Relaxed structures from a DFT study of the reaction O-H* + TiCl4 → O-TiCl3* + HCl (first ligand exchange) on hydroxylated hexagonal La2O3(0001), with 10.0 OH per nm²

They can include metastable forms and reference structures, such as a clean host or a free molecule. Learned potentials proposed many of the starting structures, and made any amorphous part.

A slab (Cl4H12La36O60Ti), relaxed in r2SCAN+rVV10 with the first 45 atoms held:
113
Lattice="11.7859 0 0 -5.893 10.2069 0 0 0 30" pbc="T T F"
O 1.963 1.134 6
O 5.891 1.134 6
O 9.82 1.134 6
O -0.001 4.536 6
O 3.927 4.536 6
O 7.856 4.536 6
O -1.966 7.938 6
O 1.963 7.938 6
O 5.891 7.938 6
La -0.001 2.267 6.603
La 3.928 2.267 6.603
La 7.856 2.267 6.603
La -1.965 5.67 6.603
La 1.963 5.67 6.603
La 5.892 5.67 6.603
La -3.93 9.072 6.603
La -0.001 9.072 6.603
La 3.928 9.072 6.603
O 3.926 0 8.106
O 7.855 0 8.106
O 11.784 0 8.106
O 1.962 3.402 8.106
O 5.891 3.402 8.106
O 9.82 3.402 8.106
O -0.002 6.805 8.106
O 3.926 6.805 8.106
O 7.855 6.805 8.106
La 1.96 1.131 9.585
La 5.888 1.131 9.585
La 9.817 1.131 9.585
La -0.005 4.533 9.585
La 3.924 4.533 9.585
La 7.853 4.533 9.585
La -1.969 7.936 9.585
La 1.96 7.936 9.585
La 5.888 7.936 9.585
O -0.004 2.265 10.241
O 3.924 2.265 10.241
O 7.853 2.265 10.241
O -1.968 5.668 10.241
O 1.96 5.668 10.241
O 5.889 5.668 10.241
O -3.933 9.07 10.241
O -0.004 9.07 10.241
O 3.924 9.07 10.241
O 5.889 7.928 11.945
O 5.871 1.047 12.008
O 1.904 1.167 12.032
O 9.872 1.202 12.032
O 3.968 4.564 12.099
O 7.771 4.572 12.069
O 1.948 7.9 12.138
O -1.901 7.872 12.169
O 0.013 4.56 12.336
La 3.908 2.223 12.691
La 7.835 2.227 12.7
La 5.878 5.778 12.734
La -3.976 9.086 12.707
La 0.023 9.074 12.672
La 4.001 9.136 12.722
La -0.006 2.218 12.792
La -2.07 5.609 12.762
La 2.068 5.647 12.8
O 5.821 2.722 14.228
O 6.05 9.877 14.159
O -4.039 7.145 14.311
O 4.057 7.346 14.278
O 3.623 0.096 14.418
O 8.123 0.251 14.388
O 2.526 3.185 14.4
O 9.131 3.321 14.364
H 5.869 3.601 14.676
O 0.07 8.607 15.029
O -1.636 5.884 15.146
O 5.827 5.19 15.194
O 1.794 5.799 15.216
O -0.128 2.34 15.284
La 1.906 1.289 15.721
La 5.878 7.824 15.726
La -2.115 8.075 15.704
La 5.895 0.73 15.814
La 2.22 8.034 15.844
La 9.551 1.446 15.93
La 8.043 4.736 15.864
La 0.005 4.539 16.035
La 3.736 4.521 16.032
O 7.372 2.507 16.64
O 4.437 9.498 16.685
O 4.123 2.119 16.812
O -4.084 9.321 16.775
O 3.841 6.67 17.155
O -1.89 3.615 17.308
O 1.808 10.011 17.28
O 1.767 3.513 17.395
O -3.471 6.659 17.462
O -0.997 9.359 17.532
H 7.321 2.572 17.602
O 0.258 7.135 17.638
H 4.198 9.33 17.604
H -0.22 8.054 17.711
H -4.117 9.17 17.729
H 4.071 2.076 17.773
H 4.195 6.758 18.049
H 1.401 9.918 18.146
H -2.093 3.779 18.24
H 1.821 3.36 18.343
H -1.564 9.451 18.307
H 0.332 6.831 18.55
Cl 6.257 4.723 18.574
Ti 7.812 6.549 19.079
Cl 5.887 7.893 19.22
Cl -2.803 8.32 20.006
Cl -2.648 5.019 20.152

A slab (Cl4H12La36O60Ti), relaxed in r2SCAN+rVV10 with the first 45 atoms held:
113
Lattice="11.7859 0 0 -5.893 10.2069 0 0 0 30" pbc="T T F"
O 1.963 1.134 6
O 5.891 1.134 6
O 9.82 1.134 6
O -0.001 4.536 6
O 3.927 4.536 6
O 7.856 4.536 6
O -1.966 7.938 6
O 1.963 7.938 6
O 5.891 7.938 6
La -0.001 2.267 6.603
La 3.928 2.267 6.603
La 7.856 2.267 6.603
La -1.965 5.67 6.603
La 1.963 5.67 6.603
La 5.892 5.67 6.603
La -3.93 9.072 6.603
La -0.001 9.072 6.603
La 3.928 9.072 6.603
O 3.926 0 8.106
O 7.855 0 8.106
O 11.784 0 8.106
O 1.962 3.402 8.106
O 5.891 3.402 8.106
O 9.82 3.402 8.106
O -0.002 6.805 8.106
O 3.926 6.805 8.106
O 7.855 6.805 8.106
La 1.96 1.131 9.585
La 5.888 1.131 9.585
La 9.817 1.131 9.585
La -0.005 4.533 9.585
La 3.924 4.533 9.585
La 7.853 4.533 9.585
La -1.969 7.936 9.585
La 1.96 7.936 9.585
La 5.888 7.936 9.585
O -0.004 2.265 10.241
O 3.924 2.265 10.241
O 7.853 2.265 10.241
O -1.968 5.668 10.241
O 1.96 5.668 10.241
O 5.889 5.668 10.241
O -3.933 9.07 10.241
O -0.004 9.07 10.241
O 3.924 9.07 10.241
O 5.874 1.042 12.022
O 1.889 1.158 12.038
O 9.889 1.179 12.048
O 5.885 7.939 11.965
O 3.962 4.573 12.103
O 7.771 4.576 12.069
O -1.901 7.879 12.142
O 1.947 7.91 12.127
O 0.014 4.553 12.244
La 3.893 2.219 12.669
La 7.859 2.227 12.694
La -2.052 5.605 12.729
La 5.878 5.777 12.72
La -3.964 9.082 12.739
La 0.013 9.069 12.659
La -0.006 2.244 12.824
La 2.042 5.651 12.77
La 3.992 9.12 12.754
O 5.823 2.798 14.175
O 6.054 9.874 14.22
O 2.472 3.163 14.331
O 9.196 3.298 14.311
O -4.002 7.162 14.321
O 4.039 7.311 14.307
O 3.665 0.137 14.45
O 8.093 0.336 14.462
H 5.881 3.67 14.649
O 0.074 8.697 15.029
O -1.602 5.874 15.069
O 5.848 5.202 15.189
O 1.768 5.814 15.171
O -0.113 2.363 15.371
La 5.88 0.825 15.682
La 1.908 1.311 15.74
La 5.875 7.818 15.718
La 8.072 4.764 15.787
La -2 7.977 15.805
La 3.709 4.547 15.89
La 9.611 1.487 15.951
La 2.11 7.958 15.988
La 0.01 4.643 16.215
O 7.394 2.525 16.637
O 4.174 2.238 16.717
O 4.215 9.39 16.678
O -4.037 9.45 16.991
O 3.983 6.557 17.172
O -1.983 3.839 17.332
O -3.869 6.756 17.267
O 0.041 6.94 17.267
O 1.831 3.513 17.367
O 1.4 9.924 17.537
H 7.278 2.497 17.6
H -4.115 8.717 17.617
H 4.172 9.312 17.643
H 4.277 2.154 17.674
O -1.486 9.752 17.67
H -2.456 9.861 17.782
H 3.909 6.797 18.105
H 9.611 3.512 18.218
H 7.99 6.524 18.199
H 0.032 7.168 18.205
H 2.033 3.365 18.295
H -1.086 9.52 18.539
Cl 9.518 1.294 19.145
Ti 1.671 10.137 19.187
Cl 6.31 1.871 19.592
Cl 3.106 8.354 19.671
Cl -0.046 8.885 20.191

A slab (Cl4H12La36O60Ti), relaxed in r2SCAN+rVV10 with the first 45 atoms held:
113
Lattice="11.7859 0 0 -5.893 10.2069 0 0 0 30" pbc="T T F"
O 1.963 1.134 6
O 5.891 1.134 6
O 9.82 1.134 6
O -0.001 4.536 6
O 3.927 4.536 6
O 7.856 4.536 6
O -1.966 7.938 6
O 1.963 7.938 6
O 5.891 7.938 6
La -0.001 2.267 6.603
La 3.928 2.267 6.603
La 7.856 2.267 6.603
La -1.965 5.67 6.603
La 1.963 5.67 6.603
La 5.892 5.67 6.603
La -3.93 9.072 6.603
La -0.001 9.072 6.603
La 3.928 9.072 6.603
O 3.926 0 8.106
O 7.855 0 8.106
O 11.784 0 8.106
O 1.962 3.402 8.106
O 5.891 3.402 8.106
O 9.82 3.402 8.106
O -0.002 6.805 8.106
O 3.926 6.805 8.106
O 7.855 6.805 8.106
La 1.96 1.131 9.585
La 5.888 1.131 9.585
La 9.817 1.131 9.585
La -0.005 4.533 9.585
La 3.924 4.533 9.585
La 7.853 4.533 9.585
La -1.969 7.936 9.585
La 1.96 7.936 9.585
La 5.888 7.936 9.585
O -0.004 2.265 10.241
O 3.924 2.265 10.241
O 7.853 2.265 10.241
O -1.968 5.668 10.241
O 1.96 5.668 10.241
O 5.889 5.668 10.241
O -3.933 9.07 10.241
O -0.004 9.07 10.241
O 3.924 9.07 10.241
O 5.883 1.026 12.016
O 1.904 1.186 12.022
O 9.868 1.183 12.025
O 5.879 7.946 11.951
O 3.98 4.562 12.096
O 7.774 4.57 12.09
O 1.937 7.897 12.147
O 0.021 4.556 12.247
O -1.915 7.883 12.175
La 3.916 2.212 12.672
La 7.857 2.218 12.692
La -2.036 5.592 12.727
La 5.88 5.792 12.726
La -4.006 9.125 12.702
La 0.011 9.058 12.676
La -0.025 2.218 12.838
La 2.056 5.632 12.772
La 3.995 9.132 12.751
O 5.983 10.04 14.091
O 5.844 2.716 14.226
O 9.261 3.264 14.274
O -4.059 7.187 14.277
O 4.073 7.29 14.291
O 3.636 0.107 14.441
O 2.558 3.174 14.359
O 8.118 0.274 14.475
H 5.894 3.601 14.671
O -1.615 5.911 15.099
O 0.054 8.661 15.077
O 5.864 5.159 15.195
O 1.799 5.802 15.172
O -0.062 2.454 15.419
La -2.192 8.064 15.654
La 5.936 0.759 15.758
La 1.936 1.366 15.77
La 8.103 4.716 15.772
La 5.882 7.747 15.775
La 9.687 1.474 15.924
La 3.737 4.525 15.923
La 2.183 7.98 15.916
La 0.026 4.719 16.255
O 7.474 2.479 16.615
O 4.283 9.387 16.648
O 4.188 2.124 16.801
O -4.164 9.398 16.781
O 4.013 6.564 17.174
O 7.894 6.692 17.178
O -1.965 3.884 17.34
O 1.873 3.566 17.397
O 0.355 7.016 17.484
H 7.366 2.465 17.582
H 4.219 9.304 17.613
O 1.589 9.92 17.568
H -0.451 8.383 17.676
H -4.054 9.062 17.676
O -1.116 9.169 17.67
H 4.307 2.139 17.76
H -3.785 6.601 18.129
H 3.919 6.836 18.097
H 9.632 3.518 18.212
H 2.047 3.417 18.331
H 0.577 6.929 18.42
H -1.136 9.449 18.598
Cl 9.672 1.369 19.144
Ti 1.859 10.169 19.216
Cl 6.421 1.903 19.509
Cl 3.372 8.423 19.679
Cl 0.269 8.994 20.418

A slab (Cl4H12La36O60Ti), relaxed in r2SCAN+rVV10 with the first 45 atoms held:
113
Lattice="11.7859 0 0 -5.893 10.2069 0 0 0 30" pbc="T T F"
O 1.963 1.134 6
O 5.892 1.134 6
O 9.82 1.134 6
O -0.001 4.536 6
O 3.927 4.536 6
O 7.856 4.536 6
O -1.966 7.938 6
O 1.963 7.938 6
O 5.892 7.938 6
La -0.001 2.267 6.603
La 3.928 2.267 6.603
La 7.856 2.267 6.603
La -1.965 5.67 6.603
La 1.963 5.67 6.603
La 5.892 5.67 6.603
La -3.93 9.072 6.603
La -0.001 9.072 6.603
La 3.928 9.072 6.603
O 3.926 0 8.106
O 7.855 0 8.106
O 11.784 0 8.106
O 1.962 3.402 8.106
O 5.891 3.402 8.106
O 9.82 3.402 8.106
O -0.002 6.805 8.106
O 3.926 6.805 8.106
O 7.855 6.805 8.106
La 1.96 1.131 9.585
La 5.888 1.131 9.585
La 9.817 1.131 9.585
La -0.005 4.533 9.585
La 3.924 4.533 9.585
La 7.853 4.533 9.585
La -1.969 7.936 9.585
La 1.96 7.936 9.585
La 5.888 7.936 9.585
O -0.004 2.265 10.241
O 3.924 2.265 10.241
O 7.853 2.265 10.241
O -1.968 5.668 10.241
O 1.96 5.668 10.241
O 5.889 5.668 10.241
O -3.933 9.07 10.241
O -0.004 9.07 10.241
O 3.924 9.07 10.241
O 1.941 1.145 11.947
O 5.889 1.071 12.011
O 9.859 1.133 11.974
O 5.878 7.966 11.985
O -1.927 7.913 12.075
O 1.93 7.935 12.121
O 3.941 4.549 12.219
O 7.822 4.539 12.212
O -0.016 4.581 12.168
La 3.876 2.189 12.685
La 7.909 2.178 12.698
La -2.021 5.686 12.695
La 1.988 5.671 12.708
La -3.961 9.098 12.747
La -0.024 9.098 12.682
La 0.01 2.204 12.754
La 5.886 5.803 12.757
La 3.967 9.114 12.766
O 5.898 2.775 14.146
O 0.202 0.105 14.156
O 3.687 0.16 14.268
O 1.981 3.035 14.341
O -4.092 7.121 14.279
O 4.056 7.228 14.302
O 8.124 0.206 14.371
O 9.672 2.999 14.399
H 5.869 3.613 14.668
O -1.65 5.799 15.046
O -0.002 8.601 15.024
O 1.677 5.782 15.062
O 5.833 5.153 15.222
La 5.835 0.747 15.724
La 1.979 1.09 15.748
La 3.645 4.595 15.733
La 8.099 4.626 15.657
La 5.908 7.568 15.878
La 2.07 7.928 15.919
La 9.505 1.285 16.035
La -0.044 4.503 16.03
La -1.968 7.874 16.089
O 4.054 2.308 16.449
O 7.323 2.498 16.616
O -0.038 2.023 16.712
O 4.346 9.274 16.677
O -4.142 9.11 16.753
O 7.88 6.405 17.223
O 3.872 6.528 17.16
O 0.004 6.708 17.235
O -2.125 3.798 17.292
O 1.728 9.977 17.276
H 4.117 2.344 17.417
O -1.316 9.8 17.411
O 1.954 4.071 17.505
H 7.373 2.538 17.578
H 4.071 9.132 17.591
H 0.028 2.099 17.677
H -4.12 9.212 17.712
H 4.092 0.022 18.126
H 3.741 6.354 18.103
H 1.234 9.939 18.103
H -1.926 3.818 18.235
H 7.91 6.209 18.164
H 0.158 6.677 18.188
Cl 2.261 1.339 19.033
Ti 2.157 3.779 19.152
Cl 4.508 3.735 19.256
Cl -0.054 3.475 19.821
Cl 2.161 5.919 20.007

A slab (Cl3H11La36O60Ti), relaxed in r2SCAN+rVV10 with the first 45 atoms held:
111
Lattice="11.7859 0 0 -5.893 10.2069 0 0 0 30" pbc="T T F"
O 1.963 1.134 6
O 5.891 1.134 6
O 9.82 1.134 6
O -0.001 4.536 6
O 3.927 4.536 6
O 7.856 4.536 6
O -1.966 7.938 6
O 1.963 7.938 6
O 5.891 7.938 6
La -0.001 2.267 6.603
La 3.928 2.267 6.603
La 7.856 2.267 6.603
La -1.965 5.67 6.603
La 1.963 5.67 6.603
La 5.892 5.67 6.603
La -3.93 9.072 6.603
La -0.001 9.072 6.603
La 3.928 9.072 6.603
O 3.926 0 8.106
O 7.855 0 8.106
O 11.784 0 8.106
O 1.962 3.402 8.106
O 5.891 3.402 8.106
O 9.82 3.402 8.106
O -0.002 6.805 8.106
O 3.926 6.805 8.106
O 7.855 6.805 8.106
La 1.96 1.131 9.585
La 5.888 1.131 9.585
La 9.817 1.131 9.585
La -0.005 4.533 9.585
La 3.924 4.533 9.585
La 7.853 4.533 9.585
La -1.969 7.936 9.585
La 1.96 7.936 9.585
La 5.888 7.936 9.585
O -0.004 2.265 10.241
O 3.924 2.265 10.241
O 7.853 2.265 10.241
O -1.968 5.668 10.241
O 1.96 5.668 10.241
O 5.889 5.668 10.241
O -3.933 9.07 10.241
O -0.004 9.07 10.241
O 3.924 9.07 10.241
O 5.901 1.078 12.013
O 9.882 1.132 12.025
O 4.017 4.561 12.046
O 5.892 7.915 11.961
O 1.894 1.208 12.061
O 7.824 4.572 12.138
O -1.96 7.921 12.092
O 1.878 7.875 12.21
O -0.028 4.536 12.263
La -0.048 9.103 12.639
La 3.936 2.239 12.705
La 7.895 2.21 12.695
La 2.055 5.58 12.715
La 5.891 5.762 12.74
La -3.999 9.129 12.744
La 3.974 9.067 12.737
La -0.037 2.219 12.826
La -2.05 5.681 12.777
O 5.998 2.824 14.236
O 5.772 9.849 14.165
O 4.014 7.063 14.296
O -4.039 7.294 14.273
O 8.094 0.155 14.414
O 3.671 0.381 14.423
O 9.346 3.098 14.37
O 2.705 3.337 14.421
H 5.858 3.669 14.731
O 1.566 5.813 15.021
O -0.166 8.716 14.973
O -1.799 5.793 15.172
O 5.891 5.228 15.333
O 0.133 2.297 15.373
La 1.922 7.987 15.585
La 5.982 7.799 15.698
La 5.919 0.817 15.753
La 9.871 1.272 15.814
La 2.231 1.476 15.922
La 8.075 4.507 15.907
La 3.665 4.834 15.882
La -2.087 7.966 16.073
La -0.049 4.596 16.152
O 4.032 9.096 16.608
O 4.42 2.584 16.722
O -4.22 9.437 16.741
O 7.62 2.196 16.8
O 7.923 6.563 17.195
O -0.064 6.887 17.223
O -1.873 3.592 17.352
O 1.923 3.742 17.418
O -1.319 9.94 17.438
O 3.188 6.889 17.55
O 1.751 9.476 17.609
H 7.84 1.995 17.718
H 4.456 2.496 17.681
H -4.427 9.27 17.672
H 7.6 6.701 18.093
H 0.135 7.095 18.143
H 9.821 3.245 18.244
H 2.71 6.47 18.28
Ti 3.53 8.804 18.278
H 1.057 9.329 18.264
H 1.989 3.684 18.376
H -1.549 10.06 18.362
Cl 10.005 0.82 18.948
Cl 5.677 8.01 18.993
Cl 2.269 8.029 20.144

A slab (Cl3H11La36O60Ti), relaxed in r2SCAN+rVV10 with the first 45 atoms held:
111
Lattice="11.7859 0 0 -5.893 10.2069 0 0 0 30" pbc="T T F"
O 1.963 1.134 6
O 5.891 1.134 6
O 9.82 1.134 6
O -0.001 4.536 6
O 3.927 4.536 6
O 7.856 4.536 6
O -1.966 7.938 6
O 1.963 7.938 6
O 5.891 7.938 6
La -0.001 2.267 6.603
La 3.928 2.267 6.603
La 7.856 2.267 6.603
La -1.965 5.67 6.603
La 1.963 5.67 6.603
La 5.892 5.67 6.603
La -3.93 9.072 6.603
La -0.001 9.072 6.603
La 3.928 9.072 6.603
O 3.926 0 8.106
O 7.855 0 8.106
O 11.784 0 8.106
O 1.962 3.402 8.106
O 5.891 3.402 8.106
O 9.82 3.402 8.106
O -0.002 6.805 8.106
O 3.926 6.805 8.106
O 7.855 6.805 8.106
La 1.96 1.131 9.585
La 5.888 1.131 9.585
La 9.817 1.131 9.585
La -0.005 4.533 9.585
La 3.924 4.533 9.585
La 7.853 4.533 9.585
La -1.969 7.936 9.585
La 1.96 7.936 9.585
La 5.888 7.936 9.585
O -0.004 2.265 10.241
O 3.924 2.265 10.241
O 7.853 2.265 10.241
O -1.968 5.668 10.241
O 1.96 5.668 10.241
O 5.889 5.668 10.241
O -3.933 9.07 10.241
O -0.004 9.07 10.241
O 3.924 9.07 10.241
O 1.892 1.133 12.027
O 5.877 1.077 12.012
O 7.764 4.562 12.046
O 5.887 7.917 11.953
O 9.884 1.204 12.06
O 3.957 4.569 12.128
O 1.948 7.919 12.091
O -1.893 7.88 12.216
O 0.02 4.538 12.263
La 0.04 9.102 12.641
La 3.884 2.211 12.694
La 7.842 2.24 12.701
La -2.063 5.581 12.715
La 5.883 5.765 12.743
La -3.993 9.068 12.736
La 3.986 9.12 12.744
La 0.027 2.224 12.82
La 2.051 5.681 12.781
O 5.789 2.836 14.231
O 4.053 7.241 14.24
O 5.963 9.831 14.171
O -4.034 7.073 14.294
O 3.679 0.167 14.415
O 8.102 0.377 14.421
O 2.448 3.114 14.368
O 9.095 3.329 14.41
H 5.924 3.677 14.735
O -1.588 5.811 15.024
O 0.145 8.715 14.976
O 1.78 5.805 15.172
O -0.112 2.297 15.362
O 5.904 5.224 15.353
La -1.951 7.99 15.577
La 5.867 0.817 15.746
La 5.786 7.801 15.698
La 1.938 1.288 15.828
La 9.585 1.465 15.887
La 3.709 4.524 15.899
La 8.121 4.818 15.889
La 0.041 4.598 16.146
La 2.045 7.961 16.106
O -4.059 9.105 16.601
O 7.399 2.538 16.725
O 4.183 2.219 16.8
O 4.155 9.428 16.761
O 3.847 6.565 17.197
O 0.041 6.871 17.23
O 1.872 3.592 17.342
O -1.917 3.727 17.413
O -3.211 6.892 17.539
O 1.19 9.873 17.483
O -1.781 9.488 17.587
H 3.973 2.026 17.722
H 7.356 2.484 17.686
H 4.403 9.253 17.68
H 4.184 6.707 18.088
H -0.16 7.11 18.142
H 1.964 3.262 18.241
H -1.05 9.368 18.208
H -2.728 6.479 18.27
Ti -3.546 8.813 18.273
H 1.558 10.096 18.341
H -1.975 3.652 18.37
Cl 1.767 0.828 18.946
Cl 6.085 8.02 18.985
Cl -2.292 8.034 20.131

A slab (Cl3H11La36O60Ti), relaxed in r2SCAN+rVV10 with the first 45 atoms held:
111
Lattice="11.7859 0 0 -5.893 10.2069 0 0 0 30" pbc="T T F"
O 1.963 1.134 6
O 5.891 1.134 6
O 9.82 1.134 6
O -0.001 4.536 6
O 3.927 4.536 6
O 7.856 4.536 6
O -1.966 7.938 6
O 1.963 7.938 6
O 5.891 7.938 6
La -0.001 2.267 6.603
La 3.928 2.267 6.603
La 7.856 2.267 6.603
La -1.965 5.67 6.603
La 1.963 5.67 6.603
La 5.892 5.67 6.603
La -3.93 9.072 6.603
La -0.001 9.072 6.603
La 3.928 9.072 6.603
O 3.926 0 8.106
O 7.855 0 8.106
O 11.784 0 8.106
O 1.962 3.402 8.106
O 5.891 3.402 8.106
O 9.82 3.402 8.106
O -0.002 6.805 8.106
O 3.926 6.805 8.106
O 7.855 6.805 8.106
La 1.96 1.131 9.585
La 5.888 1.131 9.585
La 9.817 1.131 9.585
La -0.005 4.533 9.585
La 3.924 4.533 9.585
La 7.853 4.533 9.585
La -1.969 7.936 9.585
La 1.96 7.936 9.585
La 5.888 7.936 9.585
O -0.004 2.265 10.241
O 3.924 2.265 10.241
O 7.853 2.265 10.241
O -1.968 5.668 10.241
O 1.96 5.668 10.241
O 5.889 5.668 10.241
O -3.933 9.07 10.241
O -0.004 9.07 10.241
O 3.924 9.07 10.241
O 1.894 1.132 12.024
O 5.876 1.078 12.011
O 7.761 4.561 12.046
O 5.885 7.916 11.959
O 9.884 1.208 12.061
O 3.954 4.572 12.137
O 1.951 7.921 12.093
O -1.887 7.875 12.213
O 0.019 4.536 12.264
La 0.04 9.103 12.64
La 3.882 2.209 12.695
La 7.84 2.238 12.705
La -2.064 5.58 12.715
La 5.885 5.763 12.741
La -3.984 9.067 12.736
La 3.99 9.129 12.744
La 0.029 2.219 12.825
La 2.043 5.68 12.777
O 5.777 2.824 14.238
O 6.002 9.845 14.165
O -4.025 7.065 14.296
O 4.033 7.287 14.269
O 3.681 0.157 14.413
O 8.108 0.381 14.422
O 2.429 3.099 14.367
O 9.073 3.336 14.42
H 5.918 3.671 14.732
O -1.577 5.812 15.021
O 0.155 8.718 14.976
O 1.789 5.794 15.172
O 5.888 5.227 15.33
O -0.14 2.296 15.373
La -1.934 7.988 15.583
La 5.796 7.799 15.697
La 5.857 0.817 15.756
La 1.908 1.273 15.814
La 9.548 1.475 15.92
La 3.703 4.508 15.904
La 8.112 4.832 15.883
La 2.075 7.965 16.076
La 0.04 4.596 16.15
O -4.043 9.097 16.607
O 7.359 2.581 16.725
O 4.206 9.436 16.742
O 4.158 2.199 16.8
O 3.857 6.562 17.194
O 0.056 6.886 17.224
O 1.864 3.592 17.35
O -1.931 3.741 17.418
O 1.306 9.934 17.442
O -3.196 6.891 17.549
O -1.761 9.481 17.604
H 3.939 2 17.719
H 7.324 2.497 17.684
H 4.415 9.267 17.672
H 4.183 6.697 18.09
H -0.144 7.096 18.143
H 1.958 3.248 18.243
H -2.717 6.471 18.278
Ti -3.539 8.806 18.278
H -1.066 9.333 18.257
H -1.999 3.677 18.375
H 1.547 10.064 18.361
Cl 1.773 0.822 18.948
Cl 6.1 8.009 18.993
Cl -2.276 8.035 20.142

A slab (Cl3H11La36O60Ti), relaxed in r2SCAN+rVV10 with the first 45 atoms held:
111
Lattice="11.7859 0 0 -5.893 10.2069 0 0 0 30" pbc="T T F"
O 1.963 1.134 6
O 5.892 1.134 6
O 9.82 1.134 6
O -0.001 4.536 6
O 3.927 4.536 6
O 7.856 4.536 6
O -1.966 7.938 6
O 1.963 7.938 6
O 5.892 7.938 6
La -0.001 2.267 6.603
La 3.928 2.267 6.603
La 7.856 2.267 6.603
La -1.965 5.67 6.603
La 1.963 5.67 6.603
La 5.892 5.67 6.603
La -3.93 9.072 6.603
La -0.001 9.072 6.603
La 3.928 9.072 6.603
O 3.926 0 8.106
O 7.855 0 8.106
O 11.784 0 8.106
O 1.962 3.402 8.106
O 5.891 3.402 8.106
O 9.82 3.402 8.106
O -0.002 6.805 8.106
O 3.926 6.805 8.106
O 7.855 6.805 8.106
La 1.96 1.131 9.585
La 5.888 1.131 9.585
La 9.817 1.131 9.585
La -0.005 4.533 9.585
La 3.924 4.533 9.585
La 7.853 4.533 9.585
La -1.969 7.936 9.585
La 1.96 7.936 9.585
La 5.888 7.936 9.585
O -0.004 2.265 10.241
O 3.924 2.265 10.241
O 7.853 2.265 10.241
O -1.968 5.668 10.241
O 1.96 5.668 10.241
O 5.889 5.668 10.241
O -3.933 9.07 10.241
O -0.004 9.07 10.241
O 3.924 9.07 10.241
O 1.893 1.131 12.023
O 5.875 1.079 12.011
O 7.761 4.562 12.044
O 5.885 7.916 11.958
O 9.883 1.208 12.061
O 3.953 4.571 12.137
O 1.951 7.922 12.092
O -1.885 7.876 12.214
O 0.02 4.536 12.263
La 0.042 9.104 12.639
La 3.88 2.208 12.695
La 7.84 2.24 12.705
La -2.064 5.58 12.714
La 5.884 5.762 12.741
La -3.984 9.066 12.735
La 3.99 9.129 12.743
La 0.029 2.22 12.825
La 2.044 5.682 12.778
O 5.774 2.826 14.237
O 6.003 9.843 14.166
O -4.024 7.062 14.294
O 4.036 7.281 14.261
O 3.681 0.154 14.412
O 8.103 0.385 14.421
O 2.425 3.095 14.366
O 9.071 3.336 14.423
H 5.919 3.67 14.733
O -1.574 5.812 15.021
O 0.156 8.716 14.976
O 1.791 5.791 15.173
O 5.888 5.226 15.334
O -0.144 2.292 15.375
La -1.935 7.988 15.578
La 5.794 7.797 15.695
La 5.856 0.815 15.753
La 1.904 1.27 15.814
La 9.543 1.473 15.922
La 3.703 4.504 15.903
La 8.113 4.835 15.885
La 0.039 4.592 16.15
La 2.071 7.96 16.084
O -4.042 9.093 16.606
O 7.356 2.583 16.726
O 4.205 9.432 16.74
O 4.157 2.196 16.8
O 3.855 6.558 17.193
O 0.062 6.882 17.229
O 1.863 3.588 17.349
O -1.932 3.748 17.42
O 1.306 9.933 17.44
O -3.186 6.889 17.549
O -1.76 9.48 17.599
H 3.935 1.996 17.718
H 7.31 2.503 17.685
H 4.41 9.265 17.671
H 4.186 6.693 18.088
H -0.139 7.094 18.147
H 1.956 3.244 18.243
H -2.701 6.469 18.274
Ti -3.536 8.801 18.276
H -1.064 9.333 18.252
H -2.003 3.678 18.377
H 1.528 10.07 18.363
Cl 1.767 0.815 18.945
Cl 6.105 7.998 18.988
Cl -2.274 8.041 20.144
